First-principles data

## InGaZnO4 in P2/m, zinc vacancy, Ga and Zn ordered in rows, charge +1, spin 1/2, about C1 symmetry, nucleus: In with 6 O at 2.15 to 2.25 Å, 3.97 Å from the atom with the most spin
DFT-HSE06 results
remark: the state is in doubt
quadrupole coupling eQVzz/h of ¹¹⁵In: 171 MHz
field-gradient asymmetry η: 0.65
net spin on the atom (in its Voronoi cell): 0.000 electrons

## bixbyite In2O3, scandium atom occupying an indium lattice site, charge +1, spin 1/2, on the In site with 6 O at a mean 2.19 Å, about C1 symmetry, nucleus: In with 6 O at 2.12 to 2.21 Å, 2.21 Å from the atom with the most spin
DFT-HSE06 results
quadrupole coupling eQVzz/h of ¹¹⁵In: -102 MHz
field-gradient asymmetry η: 0.21
net spin on the atom (in its Voronoi cell): -0.009 electrons
net s spin on the atom (in its PAW sphere): -0.005 electrons
net p spin on the atom (in its PAW sphere): -0.007 electrons